Computed values

compound, symmetry, case, functional, density of states within about 0.4 eV of the Fermi level [states/eV per atom]
Pd2Bi, "P-62m, hexagonal", "nickel substituting for palladium (NiPd) (13-fold site), 1-in-18 replacement", r2SCAN, 0.486